Computed values

MFM capacitor at V = 0 (film: Pca21 Hf0.5Zr0.5O2 (001), both electrodes: W (110)), 8 cation layers, chemically ordered alloy, +1% biaxial epitaxial strain, body-centered cubic W strained into lattice match with the film, sharp-interface monodomain model, P relative to Fm-3m fluorite | HSE06 band edges on the r²SCAN+rVV10 line-up (remark: this method missed its lab check) | electron Schottky barrier height with polarization pointing away from the interface 2.02 eV | electron barrier height for polarization directed toward the interface 2.32 eV | p-type SBH (polarization away from the interface) 3.73 eV | hole Schottky barrier height with polarization pointing toward the interface 3.42 eV
monoclinic HfO2 (P2_1/c, no. 14), In_Hf, charge +1, spin 1, about C1 symmetry, nucleus: O with 2 Hf at 2.14 to 2.29 Å and 1 In at 2.21 Å, with the most spin | r²SCAN on HSE06 geometries (remark: a lower, rearranged state exists) | e²qQ/h for ¹⁷O -11.0 MHz | atomic spin population (Voronoi partitioning) 0.701 electrons
unsupported 4-cation-layer Hf0.5Zr0.5O2 (100) slab cleaved from the centrosymmetric orthorhombic Pbcn phase, Miller indices referred to a 4.9 × 5.7 × 5.2 Å cell, alternating Hf and Zr planes, clean surface | r²SCAN+rVV10 (remark: not checked against measurements) | mean cation Bader charge QB in cation layer 1 from the surface, averaged over the upper and lower faces 2.56 e | mean cation Bader charge QB in cation layer 2 from the surface, averaged over the upper and lower faces 2.68 e
surface-fluorinated bixbyite In2O3(111) (F coverage: 3.4 atoms/nm²), reaction InCl* + F* + HCl(g) → InCl2* + HF(g) at a top In atom (originally bonded to 3 O and 3 F), lateral cell area of 1.78 nm² | r²SCAN+rVV10 (remark: not checked against measurements; a state may be metastable) | energy of reaction for ligand uptake -0.31 eV
4H-SiC (P63mc), Pt on Si's site, in its lowest form at each charge | HSE06 (remark: not checked against measurements) | lowest of the three principal elastic dipole components, charge -1, Fermi level pinned to the VBM (positive = lattice dilation) 9.4 eV | middle of the three eigenvalues of the elastic dipole P, charge state q = -1, Fermi level pinned at the VBM, P > 0 for expansion 9.4 eV | P_max(q = -1, EF = E_VBM), largest eigenvalue of the elastic dipole tensor (positive = expansion) 14.6 eV
the reaction Si(CH3)2(N(C(CH3)(NCH3))(CH3))* → Si(CH3)(N(C(CH3)(NCH3))(CH3))* + CH3* on Ir(111) | optB88-vdW//rev-vdW-DF2 (remark: not checked against measurements) | ΔrE for separately adsorbed species -0.37 eV
missing O atom near the interface of amorphous HfO2 with amorphous Al2O3, 5.0 Å into the amorphous Al2O3 from interface 1, total charge +1, reaction: H in the O vacancy → the vacancy + H on a nearby anion | HSE06 (remark: one path at one site in one model; not checked against measurements) | forward reaction barrier 2.83 eV
cubic Mo3Si (Pm-3n, no. 223), N_i | r2SCAN | relaxation volume in a 216-site supercell 9.9 Å³ | distance from the point-defect atom to the closest silicon atom 1.69 Å | Bader net charge of the nitrogen atom forming the defect -1.84 e
single adsorbed Ru atom on Ru(0001) with C coadsorbed at 0.25 ML | r²SCAN+rVV10 (remark: this method missed its lab check on metal adatoms; the added element's arrangement is assumed; one such structure, met by chance) | adsorption energy vs. the gas-phase atom in the incorporated or restructured geometry -6.443 eV
Ca-substituted ZnO in the layered hexagonal phase, kept flat, with Ca at 33.3% cation-site occupancy, fully relaxed, single Zn32Ca16O48 SQS | r²SCAN+rVV10 | V per cation 25.45 Å³ | ratio of lattice constants c/a 1.282
homogeneous gas reaction in which IrCl3 oxidatively adds HCl to afford IrHCl4 | ωB97X-D3(BJ) | atomic charge of Ir in the first reactant from Hirshfeld population analysis 0.28 e | Cl–H bond length (reacting bond, second reactant) 1.28 Å | Mayer's bond order for the reacting chlorine-hydrogen bond in the second-listed reactant 0.99 | Hirshfeld atomic charge q(Cl) in the second reactant -0.13 e
hydroxylated (010) face of beta-Ga2O3, bearing 5.8 terminal and 5.8 bridging OH per square nanometer, onto which 5.8 HCl per square nanometer have been adsorbed, removal of one surface atom as H2O(g), lateral cell area of 1.37 nm² | HSE06//r²SCAN+rVV10 (remark: not checked against measurements; a rebuilt layer, which a real surface needn't reach; an upper bound) | minimum removal energy over the sites sampled, any ligands coming from the surface 0.59 eV
amorphous GaZnO_x (Ga/Zn = 1/5), Zn atom (bonded to 4 O at 1.95 to 2.18 Å), non-defective cell, melt-quench realization 2 | LAK on r²SCAN geometries (remark: such values missed their lab check; a learned potential made the glass) | nuclear quadrupole coupling constant C_Q of ⁶⁷Zn 20.8 MHz
gaseous GaCl(OH), name: chloro(hydroxo)gallium | ωB97X-D3(BJ) | interatomic distance d(Ga-Cl) 2.155 Å | interatomic distance d(Ga-O) 1.795 Å | ∠Cl–Ga–O 115 °
second intermediate in the aqueous cleavage of the Si-O bond of SiF3-OSi(OH)2F (a cluster model of SiO2) by water, 3 further explicit waters, in pure water, associative path; at this point: adduct | ωB97M-V/SMD//B3LYP-D4 | WBI of the Si–O bond to the leaving group 0.65 | net atomic charge of the silicon centre from intrinsic atomic orbitals 2.02 e | IAO atomic charge on the departing O atom -1.02 e
tetragonal Hf2Pd2In (P4/mbm, no. 127), at the r2SCAN equilibrium geometry | LAK + Boltzmann transport with a constant mean free path (remark: not checked against measurements) | orbital contribution to the transverse MR ratio (3-axis avg., B·λ = 100 T·nm) 1.7 % | orbital contribution to the transverse MR ratio (3-axis avg., B·λ = 1000 T·nm) 43 % | longitudinal orbital MR ratio [ρ(B) − ρ(0)]/ρ(0) at Bℓ = 100 T nm, three-axis mean 1.6 % | longitudinal orbital MR ratio [ρ(B) − ρ(0)]/ρ(0) at Bℓ = 1000 T nm, three-axis mean 29 %
amorphous InGaZnO4, O atom (neighbours Ga at 1.94 Å (which has 5 O), In at 2.08 Å (6 O), Zn at 2.12 Å (5 O), In at 2.39 Å (6 O); 2.18 Å from the defect) at an O vacancy (charge +2; the missing O was bonded to 1 In and 3 Zn; nearest metals Zn at 2.0 Å, Zn at 2.1 Å, In at 2.3 Å, Zn at 2.6 Å and In at 3.2 Å) | LAK on r²SCAN geometries (remark: such values missed their lab check; a learned potential made the glass) | ¹⁷O NMR quadrupolar coupling parameter C_Q 3.33 MHz | asymmetry parameter of the nuclear quadrupole interaction 0.83
RuAl (Pm-3m), (201) surface, unreconstructed, vicinal to Al-ended (100), lowest-energy edge termination in PBEsol at midway chemical potentials, whose least coordinated atom is Al with 6 neighbours, with 0.5 more Al atoms per period than the crystal and its terraces would have | r²SCAN+rVV10 on rescaled PBEsol geometries (remark: not checked against measurements) | γ_surf (chemical potentials midway between the pure elements' limits) 2.22 J/m²
F in place of one Mo atom 2.4 Å below the Si-terminated hexagonal MoSi2(10-11) surface, F relaxes off the site | r²SCAN+rVV10 on rescaled rev-vdW-DF2 geometries (remark: the same calculation in rev-vdW-DF2 missed its lab check on pure metals; metastable, as the impurity lies over 1 eV lower away from the site) | ΔE for host + HF(g) → host with F replacing one Mo + ½ H2(g) + Mo(s) 3.08 eV | energy of the impurity at this site relative to the same kind of site 4.6 Å deep (negative means more stable here) -0.75 eV
vitreous As2Se3, reaction As-As + H2O → As-OH + H-As of one molecule with one As-As bond, at one 2.52 Å bond picked for a low transition state, with the attacked As bonded to 2 Se and 1 As, and the leaving As to 2 Se and 1 As at angles of 86° and 96° to the bond, at the transition state | r²SCAN+rVV10 (remark: a learned potential made the glass; other bonds change too; the highest of 2 saddles) | imaginary frequency ν‡ with the rest of the glass network frozen 800 cm⁻¹ | distance between the attacked and leaving As atoms 3.60 Å | distance between the attacked As and the O of the molecule 1.99 Å | distance between the attacking molecule's oxygen and the transferring hydrogen 1.22 Å | As···H distance (leaving atom to transferred atom) 1.83 Å
layered hexagonal (held flat) AlN with Sc on 25% of the cation sites, clamped to the wurtzite phase's (0001) plane at -3% biaxial strain, one quasi-random Al36Sc12N48 cell | r²SCAN+rVV10 (remark: the same calculation in HSE06 missed its lab check) | calculated electronic band gap (counting any defect levels) 2.20 eV
a-In–Ga–Zn–O with cation ratio In:Ga:Zn = 5:1:6, Zn atom (bonded to 4 O; 3.93 Å from the defect) at an O vacancy (charge 0; the missing O was bonded to 1 In, 1 Ga and 1 Zn; nearest metals Ga at 1.5 Å, Zn at 1.7 Å, In at 2.4 Å, Zn at 3.2 Å and In at 3.7 Å) | HSE06 on r²SCAN geometries (remark: such values missed their lab check; a learned potential made the glass) | nuclear quadrupole coupling constant C_Q of ⁶⁷Zn 35.0 MHz
aluminum in place of an nickel atom in amorphous Ni50Zr50, averaged over sites | RPBE on r²SCAN geometries (remark: not checked against measurements; a learned potential made the glass; some hops differ from the host atom's; only 2 sites gave a value; sites were chosen for an easy hop of the host's atom) | dopant–vacancy pair binding energy, adjacent Ni vacancy, positive if attractive 0.16 eV
a-In–Ga–Zn–O with cation ratio In:Ga:Zn = 1:3:2, O atom (bonded to 1 In, 2 Ga and 1 Zn at 1.88 to 2.30 Å), non-defective cell, melt-quench realization 3 | r2SCAN (remark: such values missed their lab check; a learned potential made the glass) | ¹⁷O NMR quadrupolar coupling parameter C_Q -1.96 MHz | asymmetry parameter of the nuclear quadrupole interaction 0.76
a-In–Ga–Zn–O with cation ratio In:Ga:Zn = 1:1:2, O atom (bonded to 1 In and 3 Zn; 3.71 Å from the defect) at an O vacancy (charge +2; the missing O was bonded to 1 In, 1 Ga and 2 Zn; nearest metals Zn at 1.8 Å, In at 2.3 Å, Zn at 2.5 Å, Zn at 3.0 Å and Ga at 3.1 Å) | r2SCAN (remark: such values missed their lab check; a learned potential made the glass; includes a lasting rearrangement of the glass) | ¹⁷O NMR quadrupolar coupling parameter C_Q -2.54 MHz | asymmetry parameter of the nuclear quadrupole interaction 0.74
(H2)_i in amorphous In–Ga–Zn–O (In:Ga:Zn = 4:1:1), mean over sites next to voids | r2SCAN (remark: a learned potential made the glass; not checked against measurements) | lowest single-hop barrier for H2 dissociation into a metal-bound H and a hydroxyl in charge state 0 0.51 eV | barrier height of the easiest single hop of H2 to a new site, charge state 0 0.99 eV
a-SiO2 (normal density, bond-switching model), one CO molecule, guest at the saddle point in one glass model's migration bottleneck, inside a ring with 8 Si and 8 O members, centred 2.41 Å from the nearest atom before gas insertion, tightest contact C to O 2.49 Å | r²SCAN+rVV10 (remark: the glass is a bond-switching model) | ω_harm of the guest (highest mode, fixed host) 2150 cm⁻¹ | ω_harm of the guest (2nd highest mode, fixed host) 340 cm⁻¹ | 3rd largest harmonic wavenumber of the guest species with the host immobilized 250 cm⁻¹ | 4th highest harmonic frequency of the guest (host atoms fixed) 210 cm⁻¹ | 5th highest harmonic frequency of the guest (host atoms fixed) 180 cm⁻¹
rutile SnO2 (P4_2/mnm, no. 136), Al_Sn, charge 0, spin 1/2, about C2v symmetry, nucleus: O with 1 Al at 2.12 Å and 2 Sn at 2.21 Å, with the most spin | r²SCAN on HSE06 geometries | e²qQ/h for ¹⁷O -8.29 MHz | atomic spin population (Voronoi partitioning) 0.674 electrons
wurtzite GaN with Mg on 12.5% of the cation sites and compensating vacancies on 4.17% of the N sites, fully relaxed, single Ga42Mg6N46 SQS | r²SCAN+rVV10 (remark: not checked against measurements) | kt^2 3.3 %
cubic CoSi2 (Fm-3m, no. 225), C1 (fluorite) structure, fully relaxed tensile deformation in the [221] direction | r2SCAN | transverse strain perpendicular to the loading direction and to [1-10] at 1% tensile strain -0.5 % | transverse strain perpendicular to the loading direction and to [1-10] at 2.5% tensile strain -1.1 % | transverse strain perpendicular to the loading direction and to [1-10] at 5% tensile strain -2.1 % | transverse strain perpendicular to the loading direction and to [1-10] at 7.5% tensile strain -3.2 % | transverse strain perpendicular to the loading direction and to [1-10] at 8.8% tensile strain -3.5 % | transverse strain perpendicular to the loading direction and to [1-10] at 10% tensile strain -3.9 %
bare C54-phase TiSi2(001), reaction Hf(NMe2)4 → C8H23HfN4* + H* (by C-H scission; Hf(NMe2)4 = tetrakis(dimethylamido)hafnium) at a full inhibitor layer of butanal (bound by butanal → C4H7O* + H*; 3.8 per nm²), less one molecule per cell,, 1.57 nm² supercell, gas pressure 10 Pa | transition-state theory on rev-vdW-DF2//r²SCAN+rVV10 (remark: not checked against measurements; the inhibitors move aside, over an unknown barrier; the slab has a lower form; with estimated vibrations) | activation energy for reaction out of the adsorbed state from the Arrhenius equation at 250 °C 1.28 eV | log10 k_fwd (k_fwd in s⁻¹, adsorbed reactant) at 250 °C -4.3 | log10 of the reactive sticking coefficient at 250 °C -14.7
cubic BN, Cl_N, N_defect = 1e20 cm^-3, charge state +2, free-carrier scattering omitted | HSE06 (partly with r²SCAN force constants) + T-matrix and Boltzmann transport (remark: the same calculation in r2SCAN missed its lab check on dopants that give free carriers; the defect's scattering is probably a little low; from a small supercell, whose images affect the defect strongly) | κ_lat at 300 K with the defect modeled as a pure force-constant perturbation 665 W/m-K